Calculated properties

r²SCAN run on InGaZnO4 (P2/m), vacancy of Zn next to interstitial H, Ga and Zn ordered in rows, charge -1, Cs symmetry, local vibrational mode: the 3rd highest of 3, a bend or wag of H across its bond to O finished: isotope shift of the harmonic wavenumber (¹⁸O in place of ¹⁶O at an O 0.98 Å from the defect's H) = -3.9 cm-1
r²SCAN run on m-ZrO2, substitutional carbon on the oxygen site complexed with hydrogen in an interstitial position (C_{O}–H_{i}), charge +3, at a 3-fold site of O, C1 symmetry, local vibrational mode: the 5th highest of 5, mainly a stretch of O-C (remark: its lab check passed, but had no case like this) finished: isotope shift of the harmonic wavenumber (D in place of the defect's H) = -32.4 cm-1, harmonic H/D wavenumber ratio (D in place of the defect's H) = 1.039, isotope shift of the harmonic wavenumber (¹³C in place of ¹²C at the defect's C) = -19.8 cm-1, isotope shift of the harmonic wavenumber (¹⁸O in place of ¹⁶O at an O 1.46 Å from the defect's C) = -13.9 cm-1
r²SCAN run on 4H-SiC (P63mc), vacancy of Si next to interstitial H, 4H polytype, charge -1, C3v symmetry, local vibrational mode: the 3rd highest of 3, mostly of atoms other than the defect's H, in a phonon gap (remark: its lab check passed, but had no case like this; the ground state's spin is unsure) finished: isotope shift of the harmonic wavenumber (D in place of the defect's H) = -7.7 cm-1, harmonic H/D wavenumber ratio (D in place of the defect's H) = 1.012, isotope shift of the harmonic wavenumber (¹³C in place of ¹²C at a C 1.10 Å from the defect's H) = -8.2 cm-1
r²SCAN run on m-HfO2, substitutional carbon on the oxygen site complexed with substitutional calcium on the hafnium site (CO–CaHf), charge -1, at a 3-fold site of O, C1 symmetry, local vibrational mode: the only one (remark: its lab check passed, but had no case like this) finished: isotope shift of the harmonic wavenumber (¹³C in place of ¹²C at the defect's C) = -25.0 cm-1, isotope shift of the harmonic wavenumber (¹⁸O in place of ¹⁶O at an O 1.48 Å from the defect's C) = -9.4 cm-1
r²SCAN run on alpha-quartz SiO2 (P3221), B on Si's site next to interstitial H, charge 0, C1 symmetry, local vibrational mode: the 7th highest of 7, in a phonon gap (remark: its lab check passed, but had no case like this; may lie within the host's longitudinal optical band) finished: isotope shift of the harmonic wavenumber (¹⁰B in place of ¹¹B at the defect's B) = 6.6 cm-1
r²SCAN run on alpha-Al2O3 (R-3c), hydrogen in an interstitial position complexed with an oxygen self-interstitial (H_{i}–O_{i}), charge -1, C1 symmetry, local vibrational mode: the 2nd highest of 5, a bend or wag of H across its bond to O finished: isotope shift of the harmonic wavenumber (¹⁸O in place of ¹⁶O at an O 0.99 Å from the defect's H) = -2.4 cm-1
r²SCAN run on Si, substitutional silver complexed with hydrogen in an interstitial position (Ag_{Si}–H_{i}), charge -1, Cs symmetry, local vibrational mode: the 2nd highest of 2 finished: isotope shift of the harmonic wavenumber (D in place of the defect's H) = -340.9 cm-1, harmonic H/D wavenumber ratio (D in place of the defect's H) = 1.392, isotope shift of the harmonic wavenumber (³⁰Si in place of ²⁸Si at a Si 1.55 Å from the defect's H) = -0.9 cm-1
r²SCAN run on GaN, oxygen in an interstitial position (O_{i}), charge 0, Cs symmetry, local vibrational mode: the 2nd highest of 3, in a phonon gap (remark: its lab check passed, but had no case like this) finished: isotope shift of the harmonic wavenumber (¹⁸O in place of ¹⁶O at the defect's O) = -2.5 cm-1, isotope shift of the harmonic wavenumber (¹⁵N in place of ¹⁴N at an N 1.46 Å from the defect's O) = -8.7 cm-1
r²SCAN run on GaP, substitutional zinc on the gallium site complexed with hydrogen in an interstitial position (Zn_{Ga}–H_{i}), charge 0, C3v symmetry, local vibrational mode: the highest of 4, mainly a stretch of P-H finished: isotope shift of the harmonic wavenumber (D in place of the defect's H) = -693.8 cm-1, harmonic H/D wavenumber ratio (D in place of the defect's H) = 1.396
r²SCAN run on AlN, vacant aluminum site complexed with hydrogen in an interstitial position (Va_{Al}–H_{i}), charge -2, Cs symmetry, local vibrational mode: the 2nd highest of 3, a bend or wag of H across its bond to N finished: isotope shift of the harmonic wavenumber (¹⁵N in place of ¹⁴N at an N 1.03 Å from the defect's H) = -3.1 cm-1
r²SCAN run on β-Si3N4, substitutional boron on the silicon site complexed with substitutional carbon on the nitrogen site (BSi–CN), charge +2, C1 symmetry, local vibrational mode: the highest of 3, mainly a stretch of N-C finished: isotope shift of the harmonic wavenumber (¹³C in place of ¹²C at the defect's C) = -28.3 cm-1, isotope shift of the harmonic wavenumber (¹⁵N in place of ¹⁴N at an N 1.34 Å from the defect's C) = -18.3 cm-1
r²SCAN run on diamond (C), boron in an interstitial position (B_{i}), charge +1, Cs but nearly C2v symmetry, local vibrational mode: the 2nd highest of 2 (remark: the structure may be metastable in r2SCAN) finished: isotope shift of the harmonic wavenumber (¹⁰B in place of ¹¹B at the defect's B) = 33.1 cm-1, isotope shift of the harmonic wavenumber (¹³C in place of ¹²C at a C 1.44 Å from the defect's B) = -19.3 cm-1
r²SCAN run on HfZrO4 (Pc), Sc on Hf's site next to interstitial H, polar orthorhombic phase, Hf and Zr in alternate (001) planes, charge 0, C1 symmetry, local vibrational mode: the 3rd highest of 3, a bend or wag of H across its bond to O (remark: may lie within the host's longitudinal optical band) finished: isotope shift of the harmonic wavenumber (¹⁸O in place of ¹⁶O at an O 0.97 Å from the defect's H) = -2.9 cm-1
r²SCAN run on β-Ga2O3 (C2/m), N on O's site next to a vacancy of Ga, charge +3, at a 4-fold site of Ga and a 3-fold site of O, C1 but nearly Cs symmetry, local vibrational mode: the 2nd highest of 3 (remark: its lab check passed, but had no case like this; the defect's name may not fit its relaxed structure) finished: isotope shift of the harmonic wavenumber (¹⁵N in place of ¹⁴N at the defect's N) = -24.4 cm-1
r²SCAN run on zinc-blende InP (F-43m), C on P's site next to S on P's site, charge 0, Cs symmetry, local vibrational mode: the 3rd highest of 3, mainly a stretch of In-C finished: isotope shift of the harmonic wavenumber (¹³C in place of ¹²C at the defect's C) = -19.0 cm-1
r²SCAN run on wurtzite BeO (P63mc), B on Be's site next to interstitial H, charge -2, C1 symmetry, local vibrational mode: the 3rd highest of 3, a bend or wag of H across its bond to B finished: isotope shift of the harmonic wavenumber (¹⁰B in place of ¹¹B at the defect's B) = 2.3 cm-1
r²SCAN run on GaAs, substitutional silicon on the gallium site complexed with hydrogen in an interstitial position (Si_{Ga}–H_{i}), charge 0, C3v symmetry, local vibrational mode: the highest of 3, mainly a stretch of Si-H finished: isotope shift of the harmonic wavenumber (D in place of the defect's H) = -539.6 cm-1, harmonic H/D wavenumber ratio (D in place of the defect's H) = 1.394, isotope shift of the harmonic wavenumber (³⁰Si in place of ²⁸Si at the defect's Si) = -1.8 cm-1
r²SCAN run on HfSiO4 (I41/amd), substitutional boron on the silicon site complexed with substitutional fluorine on the oxygen site (BSi–FO), charge 0, Cs symmetry, local vibrational mode: the 3rd highest of 3, in a phonon gap (remark: its lab check passed, but had no case like this) finished: isotope shift of the harmonic wavenumber (¹⁰B in place of ¹¹B at the defect's B) = 17.2 cm-1, isotope shift of the harmonic wavenumber (¹⁸O in place of ¹⁶O at an O 1.39 Å from the defect's B) = -7.7 cm-1
r²SCAN run on CuAu-I ordered In0.5Ga0.5As (P-4m2), substitutional silicon on the gallium site complexed with hydrogen in an interstitial position (Si_{Ga}–H_{i}), In and Ga in alternate (001) planes (the real alloy is mostly random), charge 0, Cs symmetry, local vibrational mode: the 5th highest of 5, an asymmetric As-Si-As stretch finished: isotope shift of the harmonic wavenumber (³⁰Si in place of ²⁸Si at the defect's Si) = -10.3 cm-1
r²SCAN run on anatase TiO2 (I41/amd), N on O's site next to interstitial H, charge 0, Cs symmetry, local vibrational mode: the 2nd highest of 2, a bend or wag of H across its bond to N (remark: may lie within the host's longitudinal optical band) finished: isotope shift of the harmonic wavenumber (¹⁵N in place of ¹⁴N at the defect's N) = -2.5 cm-1
r²SCAN run on ZnTe, substitutional nitrogen on the tellurium site complexed with hydrogen in an interstitial position (N_{Te}–H_{i}), charge 0, C3v symmetry, local vibrational mode: the 3rd highest of 5, 2-fold degenerate finished: isotope shift of the harmonic wavenumber (D in place of the defect's H) = -24.4 cm-1, harmonic H/D wavenumber ratio (D in place of the defect's H) = 1.053, isotope shift of the harmonic wavenumber (¹⁵N in place of ¹⁴N at the defect's N) = -13.8 cm-1